Simulation summary

Q: What does r2SCAN+rVV10 give for wz-AlN:Ca,V with 8.33% Ca and 4.17% V as percentages of all cation sites (zero stress, one Al₄₂Ca₄V₂N₄₈ special quasirandom structure (SQS))?
A: The mean qB(Al) is 2.50 e, the mean qB(Ca) is 1.43 e, the mean qB(V) is 2.00 e and the mean qB(N) is -2.38 e.

Task: estimate the transition-state theory on r2SCAN+rVV10 result for the reaction O-H* + TiCl4 → O-TiCl3* + HCl at a full inhibitor layer of butanethiol (bound by BuSH + OH* → C4H9S* + H2O; 2.7 per nm²) on amorphous TiO₂ surface bearing 4.1 OH groups per nm² (1.46 nm² supercell, gas pressure 10 Pa) (remark: not checked against measurements; an unconfirmed saddle; one patch of a glass that a learned potential made; with estimated vibrations).
Answer: Arrhenius activation energy referenced to the adsorbed state at 250 °C 0.92 eV, log₁₀ of the Arrhenius prefactor for the surface reaction starting from the adsorbed state, in s⁻¹, at 250 °C 13.1, log10 of the rate constant from the adsorbed state in s⁻¹ at 250 °C 4.2 and log10 of the reaction probability at 250 °C 0.0

Task: estimate the optB88-vdW//r2SCAN+rVV10 result for the reaction Mo(PhEt)* + H2 → MoH(PhEt·H)* on amorphous Si3N4 with 4.3 NH2 and 4.3 NH per nm², carrying the product of Mo(PhEt)2 → Mo(PhEt)* + PhEt (supercell area of 1.16 nm²) (remark: not checked against measurements; its edge-sharing tetrahedra may be unusually reactive; one patch of a glass that a learned potential made; other bonds change too; the path runs on past a lower product; the precursor's own reaction is doubtful; the reference surface relaxed to a lower form; the slab has a lower form).
Answer: energy change of reaction from isolated reactants to adsorbed products 0.53 eV

Task: estimate the LAK on r2SCAN geometries result for an O atom (bonded to 1 In, 2 Ga and 1 Zn; 3.07 Å from the defect) at an O vacancy holding one H (charge +1; as H on metal; the missing O was bonded to 1 In, 1 Ga and 1 Zn; nearest metals Ga at 2.0 Å, In at 2.1 Å, Zn at 2.7 Å, In at 3.1 Å and Ga at 3.4 Å) in a-InGaZnO₄ obtained at a quenching rate of 270 K ps⁻¹ (remark: such values missed their lab check; a learned potential made the glass).
Answer: ¹⁷O NMR quadrupolar coupling parameter C_Q -1.99 MHz

Q: What does transition-state theory on rev-vdW-DF2//r2SCAN+rVV10 give for the reaction O-H* + RuCpEt(CO)2 → O-Ru(C5H5)(CO)2* + C2H6 (RuCpEt(CO)2 = dicarbonyl(cyclopentadienyl)(ethyl)ruthenium) on amorphous Ta₂O₅ surface bearing 4.7 OH groups per nm² (1.27 nm² supercell, gas pressure 10 Pa) (remark: this method missed its lab check on sticking probabilities; one patch of a glass that a learned potential made; the slab has a lower form)?
A: The log₁₀ of the net reaction rate per surface site (s⁻¹) at 150 °C, side reactions ignored is -2.4, the log₁₀ of the net reaction rate per surface site (s⁻¹) at 250 °C, side reactions ignored is -2.3, the log₁₀ of the net reaction rate per surface site (s⁻¹) at 350 °C, side reactions ignored is -2.2 and the log₁₀ of the net reaction rate per surface site (s⁻¹) at 450 °C, side reactions ignored is -2.1.

Q: What does DD-r2SCAN give for a substitutional carbon atom next to a copper interstitial defect (C(Si)–Cuᵢ) in Si (total magnetization (μB): 1 for q = 0, 0 for q = -1, metastable minimum for q = 0) (remark: one charge is never the lowest (negative U); the pair isn't bound at some charges)?
A: The generalised configuration coordinate offset ΔQ between the 0 and -1 charge states is 9.41 amu^½ Å and the largest atom displacement on changing charge state, 0/-1 is 1.00 Å.

Task: estimate the PBEsol + a Boltzmann-Landauer line model result for a polycrystalline RhAl line of CsCl type with a 1 nm non-conducting liner (trench twice as deep as wide, 295 K, diffuse walls, grain length three times the conductor's width) (remark: not checked against measurements; some of the line model's inputs missed their lab checks; the grain boundaries' resistance may not be converged).
Answer: R/L (w_trench = 12 nm) 1330 Ω/μm

Task: estimate the r2SCAN+rVV10 result for the reaction Si-O + H2O → Si-OH + H-O of one molecule with one Si-O bond in organosilicate glass (SiCOH) with CH2 as a quarter of its bridges (modelled as Si32C16O48H32) (at one 1.64 Å bond picked as typical, with the attacked Si bonded to 2 O and 2 C, and the leaving O to 2 Si at an angle of 131° to the bond, before the molecule comes) (remark: the glass is a bond-switching model).
Answer: Bader atomic charge Q of the attacked silicon centre 3.03 e and net atomic charge of the leaving O from Bader analysis -1.64 e

Q: What does r2SCAN+rVV10 give for SiH4 adsorbed on GaAs(110), with one OH on each top Ga and one H on each top As (coverage 0.74 per nm², intact) (remark: the surface is metastable, as it has a lower form)?
A: The Bader net charge on the adsorbed molecule or its fragments is 0.00 e and the vacuum level shift ΔE_vac due to adsorption is 0.04 eV.

Q: What does r2SCAN+rVV10 give for Zr substituting for Hf at the 180° domain wall on (100) in ferroelectric orthorhombic (Pca2_1) HfO₂ (defect of charge 0 at (0.5, 0, 0.5) in paraelectric parent coordinates, one per 51 Å² of wall, tetragonal pattern unreversed, polar layers unshifted) (remark: not checked against measurements; the fixed cell favours places midway through a step)?
A: The domain-wall binding energy of the defect (positive = bound) is 0.002 eV.

Task: estimate the CCSD(T)//ωB97X-D3(BJ) result for the gas-phase DEA reaction BBr₃(CO) + e⁻ → BBr₂(CO)⁻ + Br (remark: not checked against measurements).
Answer: thermochemical threshold Eth(0 K) 0.94 eV

Task: estimate the r2SCAN+rVV10//rev-vdW-DF2 result for HCl adsorbed on N-precovered Mo(110) with 8.0 N atoms per nm² (A = 1.12 nm²) (remark: the same calculation in rev-vdW-DF2 missed its lab check on clean surfaces; an adsorbed state may be short-lived; it binds differently on the clean surface).
Answer: coverage-induced change in adsorption energy from the clean surface (positive if weaker) 0.06 eV

Q: What does r2SCAN+rVV10//rev-vdW-DF2 give for HCN(a) → CH(a) + N(a) on NiSi(111)-Ni/Si (remark: not checked against measurements)?
A: The ΔE_rxn (species adsorbed separately) is -0.08 eV.

Task: estimate the DFT (PBEsol) result for a single Cu adatom on a pseudomorphic Co monolayer on Cu(111) (remark: the same calculation in r2SCAN+rVV10 missed its lab check on metal adatoms; the added element's arrangement is assumed).
Answer: Ead, free-atom reference (negative for exothermic adsorption) -3.566 eV

Q: What does DFT-LDA give for polar orthorhombic ZrO₂ (space group 29) with cation-site Gd at 6.25% and compensating O vacancies on 1.56% of the O sublattice ((111) film with εxx = εyy = 0% in the film plane, one Zr₃₀Gd₂O₆₃ SQS supercell, homogeneous reversal, former spacer layers carrying the polarization afterwards and former polar layers acting as spacers) (remark: the same calculation in r2SCAN+rVV10 missed its lab check; real films switch at far lower fields)?
A: The Ec (intrinsic, max. path slope, forward) is 7.1 MV/cm and the intrinsic coercive field from the maximum slope of the switching path, backward is 5.7 MV/cm.

Task: estimate the rev-vdW-DF2 result for the reaction RuO(cymene)* → RuO* + cymene* on Ru(0001) (cymene: p-cymene) (remark: this method missed its lab check; only an estimate, as no saddle converged).
Answer: activation barrier relative to the adsorbed reactant 1.44 eV

Q: What does r2SCAN meta-GGA give for carbon at the aluminum position next to fluorine at the oxygen position (CAl–FO) in sapphire (Al₂O₃) (charge 0, C1 symmetry, atom: the defect's F, with 3 Al as neighbours)?
A: The largest principal self-force constant with all other atoms frozen is 15.9 eV/Å², the self-force constant along the middle principal axis with the rest of the lattice frozen is 9.54 eV/Å² and the smallest eigenvalue of the on-site force-constant matrix with all other atoms held fixed is 6.32 eV/Å².

Q: What does r2SCAN+rVV10 give for a top Al atom (originally bonded to 5 F) carrying 3 Cl (the surface has 3 F fewer) on amorphous AlF3 (1.39 nm² cell) (remark: a state may be metastable; one site of one small amorphous model)?
A: The Al Bader charge is 2.55 e, the Σq_Bader over the ligands is -2.42 e, the distance the Al atom is displaced outwards is 0.40 Å, the minimum bond length of the Al atom to the surface is 1.83 Å and the number of bonds anchoring the aluminum atom to the surface that remain is 2.

Q: What does HSEsol give for Co on Ge's site in diamond-cubic Ge [Fd-3m] (in its lowest form at each charge)?
A: The (−/2−) CTL above the VBM is 0.29 eV, the ∂(ε(-1/-2) − E_VBM)/∂P is 18 meV/GPa and the shift per unit pressure of the (-1/-2) trap depth measured from the conduction band edge, EC − ET is 31 meV/GPa.
In experiments on Ge (Fd-3m), the defect level above the valence band is 0.25 eV (for Co, double acceptor, first ionization).

Q: What does r2SCAN+rVV10 give for Zn in place of Al at the 180° domain wall on (10-10) in wurtzite AlN (the zigzag inversion boundary IDB*, charge -1, one defect per 93 Å² of wall) (remark: not checked against measurements; uncorrected for its images' field, which can attract the wall)?
A: The domain-wall binding energy of the defect (positive = bound) is 0.049 eV and the abs(E_domain 1 − E_domain 2) of the defect is 0.000 eV.

Q: What does transition-state theory on rev-vdW-DF2//r2SCAN+rVV10 give for bis(cyclopentadienyl)cobalt adsorbed on a full inhibitor layer of aniline (bound by aniline → C6H6N* + ½ H2; 2.0 per nm²), less one molecule per cell, on bare Co(0001) surface (supercell area of 1.47 nm²) (remark: not checked against measurements; with estimated vibrations)?
A: The Arrhenius activation energy Ea,des for desorption of the intact molecule, T = 250 °C is 0.92 eV, the common logarithm of k_des in s⁻¹ for the molecularly adsorbed species leaving intact at 150 °C is 5.5, the common logarithm of k_des in s⁻¹ for the molecularly adsorbed species leaving intact at 250 °C is 7.6 and the common logarithm of k_des in s⁻¹ for the molecularly adsorbed species leaving intact at 350 °C is 9.0.

Q: What does DLPNO-CCSD(T)/CBS//B3LYP-D4 plus ωB97M-V/SMD solvation give for aqueous-phase Si–O bond scission in the SiO₂ model cluster SiF₃-OSiH₃ by H2O with the assistance of F⁻ (3 additional explicit H₂O, etchant at 1 mol L⁻¹, associative reaction path) (remark: this method missed its lab check; the change with temperature is unreliable)?
A: The common logarithm of the transition-state theory (TST) rate per bond per second in 1 molar etchant at 80 °C is 3.1.

Q: What does r2SCAN+rVV10 give for one Xe atom in non-crystalline SiOCN with 11 atom % H (represented by Si₄₀O₄₀N₁₈C₁₀H₁₄) (at one cell's bottleneck, in a ring of 9 Si, 2 C, 4 N and 3 O atoms, centred 1.67 Å from the nearest atom of the undisturbed glass, closest contact Xe to H 2.48 Å, at the transition state) (remark: the glass is a bond-switching model)?
A: The harmonic vibrational frequency of the guest's highest mode with the glass atoms frozen is 160 cm⁻¹ and the 2nd largest harmonic wavenumber of the guest species with the host immobilized is 100 cm⁻¹.

Q: What does optB88-vdW//rev-vdW-DF2 give for the elementary step chain-C6* → 2 CCC* on Al₃Ta(110) (Al termination) (chain-C6: a chain of bare carbon atoms) (remark: not checked against measurements)?
A: The ΔE_rxn (species adsorbed separately) is -2.44 eV.

Q: What does ωB97X-D3(BJ) give for gaseous RuFCl3⁻ (quartet, anion of: trichlorofluororuthenium)?
A: The net Hirshfeld charge on the Ru atom is 0.41 e, the net Hirshfeld charge on the F atom is -0.34 e, the least positive Hirshfeld charge at a single Cl center is -0.36 e, the maximum Hirshfeld partial charge among the Cl atoms is -0.35 e, the Hirshfeld spin population on the Ru atom is 2.46 and the Hirshfeld spin population on the F atom is 0.15.

Task: estimate the r2SCAN+rVV10 result for the reaction SiMe3(NMe2) → SiMe3* + NMe2* (dissociative adsorption) on bare hexagonal La2O3(0001) (surface supercell of 1.20 nm²) (remark: not checked against measurements).
Answer: binding energy before reaction (negative if bound) -0.95 eV, E_rxn (product vs. separated reactants) -1.15 eV and reaction energy at the most stable site found, from separated reactants to product -1.20 eV

Task: estimate the ωB97M-V//ωB97X-D3(BJ) result for the gas-phase dissociation Hf(OMe)4(NHMe2)⁺ (in loosely held pieces) → Hf(OMe)3(NHMe2) + OCH3⁺ (rearranged) (remark: not checked against measurements; DFT may falsely share the charge between the ion's pieces).
Answer: dissociation energy at 0 K 4.48 eV

Task: estimate the CCSD(T)//ωB97X-D3(BJ) result for the gas-phase dissociative ionization e⁻ + WSF4 → WSF3 + F⁺ + 2 e⁻ (remark: not checked against measurements).
Answer: thermochemical threshold Eth(0 K) 22.72 eV

Task: estimate the ωB97X-D3(BJ) result for the post-reaction complex of the ligand exchange WOF₄ + Zn(C₂H₅)₂ → WO(C₂H₅)F₃ + Zn(C₂H₅)F in the gas phase (2S+1 = 1).
Answer: Zn-F bond distance (bond that forms during the reaction) 1.90 Å and Mayer bond order of the Zn–F bond formed in the reaction 0.46

Q: What does RPBE//rev-vdW-DF2 give for RuH₂(PF₃)₄* → RuH₂(PF₃)₃* + PF₃* on Ru/Si-terminated RuSi(110) with the CsCl structure?
A: The apparent activation energy relative to the gas-phase reactant is 1.21 eV.

Task: estimate the r2SCAN meta-GGA result for F replacing O in the TiN(001) / a-ZrO₂ / TiN(001) stack with 5.2 O atoms per nm² in excess (site coordinated to 1 Ti and 2 Zr, 1.9 Å from the electrode's surface plane at interface 1, 8.6×10¹³ cm⁻²) (remark: one site in one model; not checked against measurements).
Answer: E_form (EF = electrode Fermi level, μ referenced to molecular F₂ and O₂) -0.38 eV

Task: estimate the HSE06 hybrid DFT result for self-trapped holes (a peroxide at charge +2) in amorphous In-Ga oxide (In:Ga = 3:1) (on atoms within a few Å of an O site at the top of the valence band, originally bonded to Ga at 1.90 Å, In at 2.13 Å, In at 2.18 Å, Fermi level at the conduction band minimum, against the perfect film) (remark: a learned potential made the glass; not checked against measurements, and a related check on crystals missed; one site in one model; includes a lasting rearrangement of the glass).
Answer: formation energy at charge +2 2.24 eV